Simulation summary

Compound; Symmetry; System; Method; Remark; Result
Ba4LiO12Ta3; No. 229; neutral Li on the Ta site (LiTa), cell size N_atoms = 40; r²SCAN; -; "average outward displacement of the defect's nearest neighbors 0.106 Å; largest atomic shift in the host crystal 0.140 Å"
Ga3NAsSb; Cm; -; r²SCAN; -; "cell length a 12.76 Å; b-axis lattice constant 3.835 Å; lattice constant c 5.391 Å; mass per unit volume 5.819 g/cc; mean nearest-neighbor separation 2.173 Å; conventional-cell β 114.7 °"
Co6S8Sr; No. 148; -; r²SCAN; -; "cell length a 8.729 Å; lattice constant c 10.78 Å"
Au2Ca6Cu10Ga9Mg3; No. 3; far configuration; GGA-PBEsol; -; electronic density of states near the Fermi level (within about 0.4 eV) 0.454 states/eV per atom
NTi3Zn3; No. 227; In at the Zn position (InZn) (6-fold site), substitution level 1/12; DFT-LDA; -; electronic density of states near the Fermi level (within about 0.4 eV) 0.724 states/eV per atom
Ni2HfGe2; P4/nmm; -; HSE; doubtful: it includes the strain energy of another functional's geometry; formation enthalpy -0.53 eV atom⁻¹
CuGaPt4(100); No. 12; 11.0 Å slab; SevenNet-0 (machine-learned potential); -; specific surface energy 1.54 J m⁻²
SZr2; No. 194; -; r²SCAN; -; electronic density of states near the Fermi level (within about 0.4 eV) 0.474 states/eV per atom